DFT results

Li substituting for In in Nb3In [Pm-3n] (1 in 8) was studied in hybrid DFT (HSE06), where its substitution energy equals 1.92 eV.